Computed values

When Rh2O3 (space group R-3c) (-1.5% biaxial strain in the (10-10) plane) is calculated with DFT (PBE), the orientationally averaged effective hole mass (harmonic average) is 2.106 m_e, the strain-induced change in total energy is 4.958 meV/atom and the mean in-plane normal stress in the tension-positive convention is -4.753 GPa.
When a sheet of InS (+3.2% uniaxial strain in its plane, at right angles to a shortest lattice vector, other dimensions held) is calculated with r2SCAN meta-GGA (remark: doubtful), the orientationally averaged effective hole mass (harmonic average) is 2.928 m_e.
When Cd1 Pb1 Se2 (space group R-3m, #166) (+3% biaxial strain in (0001), no Poisson relaxation) is calculated with DFT-LDA (remark: doubtful: the gap is so narrow that the bands may be inverted), the orientationally averaged effective hole mass (harmonic average) is 0.253 m_e.
When Mn1 N2 Si1 (space group Pna21, #33) (+1% biaxial strain in (010), no Poisson relaxation) is calculated with DFT (PBEsol), the orientationally averaged effective hole mass (harmonic average) is 1.246 m_e, the largest atomic spin magnetic moment is 3.947 μ_B, the strain-induced change in total energy is 2.750 meV/atom and the mean in-plane normal stress in the tension-positive convention is 4.318 GPa.
When InGa3Te2Se2 (space group P3m1) is calculated with r2SCAN meta-GGA (remark: doubtful: the gap is so narrow that the bands may be inverted), the orientationally averaged effective hole mass (harmonic average) is 0.185 m_e.
When Mg1 Se1 Sr1 Te1 (space group R3m, #160) is calculated with LDA (VWN), the orientationally averaged effective hole mass (harmonic average) is 0.387 m_e.
When Al6 As1 P5 (space group Cm, #8) is calculated with DFT (PBE), the orientationally averaged effective hole mass (harmonic average) is 0.306 m_e.
When S1 Se1 Sn1 (space group P1, #1) ((001) in-plane biaxial strain of +0.5%) is calculated with PBE+D3(BJ), the orientationally averaged effective hole mass (harmonic average) is 0.580 m_e, the strain-induced change in total energy is 0.445 meV/atom and the mean in-plane normal stress in the tension-positive convention is 0.627 GPa.
When ordered HfS1.5Se0.5 (space group P3m1, #156) (strained +1.12% in shear between [0001] and [11-20]) is calculated with PBE+D3(BJ), the orientationally averaged effective hole mass (harmonic average) is 0.303 m_e, the strain-induced change in total energy is 0.084 meV/atom and the tangential stress is 0.095 GPa.
When Hf1 Mo1 O5 (space group Pmn21, #31) is calculated with DFT-LDA (remark: doubtful), the orientationally averaged effective hole mass (harmonic average) is 5.021 m_e.
We ran DFT-LDA on SnSi3O8 (space group C2/m) and found that its orientationally averaged effective hole mass (harmonic average) is 1.287 m_e.
We ran DFT (PBEsol) on ordered SnZr0.5Ti0.5O3 (space group Pmm2, #25) (-3% axial strain in the [010] direction) (remark: doubtful) and found that its orientationally averaged effective hole mass (harmonic average) is 0.434 m_e.
When B5 N6 Sc1 (space group Amm2, #38) is calculated with DFT-LDA, the orientationally averaged effective hole mass (harmonic average) is 1.393 m_e.
When wurtzite GaP ((0001) in-plane biaxial strain of -0.75%) is calculated with r2SCAN meta-GGA, the orientationally averaged effective hole mass (harmonic average) is 0.287 m_e, the strain-induced change in total energy is 1.539 meV/atom and the mean in-plane normal stress in the tension-positive convention is -1.644 GPa. In experiments on unstrained GaP (zincblende, F-43m), the hole mass is 0.62 m_e.
We ran r2SCAN meta-GGA on C1 Na2 O3 (space group C2/m, #12) ((100) in-plane biaxial strain of +1.2%) (remark: doubtful) and found that its orientationally averaged effective hole mass (harmonic average) is 3.091 m_e.
We ran GFN1-xTB (tight binding) on SnSi4C5 (space group R3m) (+2% biaxial strain in the (10-10) plane, other dimensions held) and found that its orientationally averaged effective hole mass (harmonic average) is 0.995 m_e, its strain-induced change in total energy is 13.66 meV/atom and its mean in-plane normal stress in the tension-positive convention is 8.988 GPa.
When gaspéite (NiCO3) (-1% axial strain in the [11-20] direction) is calculated with r2SCAN meta-GGA (remark: doubtful), the orientationally averaged effective hole mass (harmonic average) is 3.462 m_e.
When As2 Cl2 Na3 V1 (space group Fmm2, #42) (under an applied pressure of 2 GPa) is calculated with SCAN, the orientationally averaged effective hole mass (harmonic average) is 0.465 m_e.
We ran r2SCAN meta-GGA on ordered GeHf0.5Ti0.5O3 (space group I4mm, #107) and found that its orientationally averaged effective hole mass (harmonic average) is 0.673 m_e.
We ran DFT (PBEsol) on HfZrTi2S8 (space group Pm) (-1.2% biaxial strain in the (001) plane) and found that its orientationally averaged effective hole mass (harmonic average) is 0.421 m_e, its strain-induced change in total energy is 2.363 meV/atom and its mean in-plane normal stress in the tension-positive convention is -1.738 GPa.
We ran DFT (PBE) on Mg2 O8 Ti3 (space group P63mc, #186) (remark: doubtful) and found that its orientationally averaged effective hole mass (harmonic average) is 3.754 m_e.
When GaAl3O6 (space group R3) (+1.5% shear strain between [11-20] and [1-100]) is calculated with DFT (PBEsol) (remark: doubtful), the orientationally averaged effective hole mass (harmonic average) is 1.676 m_e.
We ran revTPSS on ScAl2BN4 (space group P3m1) and found that its orientationally averaged effective hole mass (harmonic average) is 1.015 m_e.
When ordered CuGa0.5Al0.5Se2 (space group I-4, #82) (-0.5% axial strain in the [001] direction) is calculated with DFT (PBE), the orientationally averaged effective hole mass (harmonic average) is 0.187 m_e.